Simulation summary

We ran r2SCAN+rVV10 on Gd2MnC2Br (space group Amm2) (remark: the magnetic order is undecided) and found that its magnetic moment per atom is 0.00 μB/atom.
We ran HSEsol on ferroelectric α-potassium tetrabromozincate and found that its magnetic moment per atom is 0.00 μB/atom.
When Sm3Rh2 (space group R-3) is calculated with PBE (remark: 4f moments left out), the magnetic moment per atom is 0.00 μB/atom.
When MnWO4 (manganese tungstate) (space group I41md) is calculated with PBE+U, the magnetic moment per atom is 0.00 μB/atom.
We ran r²SCAN on Nb2O3 (niobium(III) oxide) (space group R-3) and found that its magnetic moment per atom is 0.00 μB/atom.
When Na3ZnAlS4 (space group I41cd) is calculated with r2SCANh, the magnetic moment per atom is 0.00 μB/atom.
When CrF2 (chromium(II) fluoride) (space group P42/mnm) is calculated with r²SCAN, the magnetic moment per atom is 1.33 μB/atom.
We ran r2SCAN+rVV10 on Tl4PbTe3 (space group I4/mcm) and found that its magnetic moment per atom is 0.00 μB/atom.
When CuScP2Se6 (space group R3) is calculated with rVV10, the magnetic moment per atom is 0.00 μB/atom.
We ran r2SCAN+rVV10 on Rb2CrF6 (space group C2/m) (remark: the magnetic order is undecided) and found that its magnetic moment per atom is 0.22 μB/atom.
When BaCuTeF (space group P4/nmm) is calculated with r²SCAN, the magnetic moment per atom is 0.00 μB/atom.
When Co8Ge (space group I4/mmm) is calculated with r²SCAN, the magnetic moment per atom is 1.58 μB/atom.
We ran HSE06+D3 on K2PdS2 (space group Immm) and found that its magnetic moment per atom is 0.00 μB/atom.
We ran r2SCAN+U on Mg2Mn2CrO8 (space group Cm) (remark: the magnetic order is undecided) and found that its magnetic moment per atom is 0.62 μB/atom.
We ran r²SCAN on LiBPO4F (space group Cc) and found that its magnetic moment per atom is 0.00 μB/atom.
We ran r2SCAN+rVV10 on LiCrS2 (space group Pnnm) and found that its magnetic moment per atom is 0.00 μB/atom.
When double perovskite Ca2CrOsO6 is calculated with r2SCAN+rVV10, the magnetic moment per atom is 0.00 μB/atom.
When Nd2ScSi2 (space group P4/mbm) is calculated with PBE (remark: 4f moments left out), the magnetic moment per atom is 0.00 μB/atom.
When Cs2Rb3NaSe3 (space group Amm2) is calculated with r2SCAN+rVV10, the magnetic moment per atom is 0.00 μB/atom.
We ran r2SCAN+rVV10 on CuS2 (space group Pa-3) and found that its magnetic moment per atom is 0.00 μB/atom.
We ran r²SCAN on MgIrZn (space group Pnma) and found that its magnetic moment per atom is 0.00 μB/atom.
We ran PBE on Li4TeI2 (space group P-42m) and found that its magnetic moment per atom is 0.00 μB/atom.
When Rb2FeO3 (space group C2/c) is calculated with r2SCAN+U, the magnetic moment per atom is 0.00 μB/atom.
We ran r²SCAN on Sc2Re3Al (space group P63/mmc) and found that its magnetic moment per atom is 0.00 μB/atom.